Computed values

a-B₀.₈Ge₀.₂O₁.₃₇N₀.₁₅ in contact with InGaAs₂ by r2SCAN (remark: a learned potential made the glass; this method failed its lab check) -> mass density of the insulator 2.180 g/cm³, optical permittivity of the dielectric 2.249
a-Si₀.₆Ba₀.₄O₁.₆ in contact with Si₃Ge by r2SCAN (remark: a learned potential made the glass; this method failed its lab check) -> mass density of the insulator 3.674 g/cm³, optical permittivity of the dielectric 2.572
a-Sm₀.₉Nb₀.₁O₁.₁₆N₀.₂₉ in contact with GaN by r2SCAN (remark: a learned potential made the glass) -> mass density of the insulator 6.760 g/cm³, optical permittivity of the dielectric 4.467
amorphous Mg0.7Lu0.3O0.7N0.3 on GaN by r2SCAN (remark: a learned potential made the glass) -> mass density of the insulator 5.439 g/cm³, optical permittivity of the dielectric 3.911
a-Sc₀.₆Sn₀.₄O₁.₇ in contact with GaAs by r2SCAN (remark: a learned potential made the glass; this method failed its lab check) -> mass density of the insulator 4.615 g/cm³, optical permittivity of the dielectric 3.820
a-Mg₀.₉Nb₀.₁O₁.₁₅ in contact with 4H-SiC by r2SCAN (remark: a learned potential made the glass) -> mass density of the insulator 3.254 g/cm³, optical permittivity of the dielectric 3.134
a-La₀.₉Be₀.₁O₀.₈₈N₀.₃₈ in contact with GaN by r2SCAN (remark: a learned potential made the glass) -> mass density of the insulator 5.832 g/cm³, optical permittivity of the dielectric 4.927
a-La₀.₇Zr₀.₃O₁.₆₅ in contact with 4H-SiC by r2SCAN (remark: a learned potential made the glass) -> mass density of the insulator 5.916 g/cm³, optical permittivity of the dielectric 4.278
a-Al₀.₇Ti₀.₃O₁.₆₅ in contact with Ge by r2SCAN (remark: a learned potential made the glass; this method failed its lab check) -> mass density of the insulator 3.057 g/cm³, optical permittivity of the dielectric 3.242
amorphous Mg0.6Y0.4O1.2 on GaN by r2SCAN (remark: a learned potential made the glass) -> mass density of the insulator 3.967 g/cm³, optical permittivity of the dielectric 3.340
a-Sc₀.₈Ti₀.₂O₁.₆ in contact with InP by r2SCAN (remark: a learned potential made the glass; this method failed its lab check) -> mass density of the insulator 3.594 g/cm³, optical permittivity of the dielectric 4.290
a-La₀.₆Ga₀.₄O₁.₅ in contact with GaN by r2SCAN (remark: a learned potential made the glass) -> mass density of the insulator 5.566 g/cm³, optical permittivity of the dielectric 3.756
a-Ga₂Zr₂O₇ in contact with Si by r2SCAN (remark: a learned potential made the glass; this method failed its lab check) -> mass density of the insulator 4.960 g/cm³, optical permittivity of the dielectric 3.834
amorphous Zr0.9Si0.1O2 on GaP by r2SCAN (remark: a learned potential made the glass; this method failed its lab check) -> mass density of the insulator 4.915 g/cm³, optical permittivity of the dielectric 4.237
a-Ga₀.₇In₀.₃O₁.₀₉N₀.₂₇ in contact with GaN by r2SCAN (remark: a learned potential made the glass) -> mass density of the insulator 5.682 g/cm³, optical permittivity of the dielectric 4.418
a-Hf₀.₉La₀.₁O₁.₆₇N₀.₁₉ in contact with GaN by r2SCAN (remark: a learned potential made the glass) -> mass density of the insulator 8.786 g/cm³, optical permittivity of the dielectric 4.426
a-Sn₀.₇La₀.₃O₁.₈₅ in contact with GaN by r2SCAN (remark: a learned potential made the glass) -> mass density of the insulator 6.226 g/cm³, optical permittivity of the dielectric 3.986
amorphous Y0.6Al0.4O1.5 on GaN by r2SCAN (remark: a learned potential made the glass) -> mass density of the insulator 4.285 g/cm³, optical permittivity of the dielectric 3.353
a-Lu₀.₇Hf₀.₃O₁.₂N₀.₃ in contact with GaN by r2SCAN (remark: a learned potential made the glass) -> mass density of the insulator 9.498 g/cm³, optical permittivity of the dielectric 4.318
a-Y₀.₉Ba₀.₁O₀.₈₈N₀.₃₈ in contact with 4H-SiC by r2SCAN (remark: a learned potential made the glass) -> mass density of the insulator 4.927 g/cm³, optical permittivity of the dielectric 4.610
a-B₀.₈Ti₀.₂O₁.₃₇N₀.₁₅ in contact with Si by r2SCAN (remark: a learned potential made the glass; this method failed its lab check) -> mass density of the insulator 2.032 g/cm³, optical permittivity of the dielectric 2.579
amorphous Ta0.6Al0.4O1.8N0.2 on GaN by r2SCAN (remark: a learned potential made the glass) -> mass density of the insulator 5.786 g/cm³, optical permittivity of the dielectric 3.580
a-Hf₀.₆Zr₀.₄O₂ in contact with InGaAs₂ by r2SCAN (remark: a learned potential made the glass; this method failed its lab check) -> mass density of the insulator 7.466 g/cm³, optical permittivity of the dielectric 4.256
a-La₀.₉Ga₀.₁O₁.₅ in contact with SiGe by r2SCAN (remark: a learned potential made the glass; this method failed its lab check) -> mass density of the insulator 5.923 g/cm³, optical permittivity of the dielectric 4.072
amorphous Zr0.8Hf0.2O1.45N0.36 on SiGe by r2SCAN (remark: a learned potential made the glass; this method failed its lab check) -> mass density of the insulator 6.052 g/cm³, optical permittivity of the dielectric 5.004
a-P₀.₈Sc₀.₂O₂.₃ in contact with InP by r2SCAN (remark: a learned potential made the glass; this method failed its lab check) -> mass density of the insulator 2.219 g/cm³, optical permittivity of the dielectric 2.248
a-SiO₁.₇₁N₀.₁₉ in contact with GaSb by r2SCAN (remark: a learned potential made the glass; this method failed its lab check) -> mass density of the insulator 2.292 g/cm³, optical permittivity of the dielectric 2.270
a-Y₂Zr₂O₇ in contact with GaN by r2SCAN (remark: a learned potential made the glass) -> mass density of the insulator 5.109 g/cm³, optical permittivity of the dielectric 4.062
a-Si₀.₉Al₀.₁O₁.₆₇N₀.₁₉ in contact with InP by r2SCAN (remark: a learned potential made the glass; this method failed its lab check) -> mass density of the insulator 2.316 g/cm³, optical permittivity of the dielectric 2.297
amorphous Al2Ti2O7 on monolayer WS2 by r2SCAN (remark: a learned potential made the glass; this method failed its lab check) -> mass density of the insulator 3.139 g/cm³, optical permittivity of the dielectric 3.646
amorphous Mg0.6B0.4O1.2 on 4H-SiC by r2SCAN (remark: a learned potential made the glass) -> mass density of the insulator 2.448 g/cm³, optical permittivity of the dielectric 2.427
amorphous Zr0.8Sr0.2O1.8 on GaN by r2SCAN (remark: a learned potential made the glass) -> mass density of the insulator 4.972 g/cm³, optical permittivity of the dielectric 4.020